DFT results

formula; space group; case; method; remark; result; experiment
Mg2Ir4InGe3; P-4m2; -; mBEEF; doubtful; density of states within about 0.2 eV of the Fermi level 0.297 states/eV per atom; -
tetragonal Cr2FeGaN; P4/mmm; (001) in-plane biaxial strain of +1.2%; MACE-MPA-0 (machine-learned potential); -; volume 11.1 Å³ per atom; -
hexagonal Zr2NiAs2; P63/mmc; -; MS-PBEl; -; volume 17.4 Å³ per atom; -
triclinic Al5GaP5As; P1; -; PET-OMAD-S+D3(BJ) (machine-learned potential); -; formation energy -0.46 eV per atom; -
rhombohedral TaNb4C5; R-3m; under an applied pressure of 6 GPa; SevenNet-0 (machine-learned potential); -; volume 11.2 Å³ per atom; -
monoclinic Hf2InTe4; P2/m; uniaxial strain ∥ [010]: +1%; r²SCAN; -; "longest distance from In to its first shell of neighbours 3.455 Å; mean transverse strain -0.230 %"; -
monoclinic CsNaZnS2; C2/c; uniaxial strain ∥ [100]: +1.5%; HSE; -; "longest distance from S to its first shell of neighbours 2.418 Å; mean transverse strain -0.572 %"; -
CuAg; P21/m; -; MACE-MPA-0 (machine-learned potential); "doubtful; without LO-TO splitting"; highest zone-center phonon frequency 181 cm⁻¹; -
Ta5W4; P-3m1; -; r²SCAN; doubtful: it includes the strain energy of another functional's geometry; formation energy -0.09 eV per atom; -
tetragonal ScB4As5; I-4; -; HSE; -; volume 16.0 Å³ per atom; -
tetragonal MgZrCuRh; P-42m; -; GGA-PBEsol; -; "density of states within about 0.4 eV of the Fermi level 0.619 states/eV per atom; shear modulus (Hill average) 41.97 GPa; Young's modulus (Hill average) 113.1 GPa; elastic constant C11 160.2 GPa; elastic constant C12 109.6 GPa; elastic constant C13 101.8 GPa"; -
tetragonal Ba2OTe; P4/nmm; (001) in-plane biaxial strain of -1%; r²SCAN; -; theoretical smallest direct gap 2.222 eV; unstrained Ba2OTe (P4/nmm): optical gap 3.0 eV (approximate value)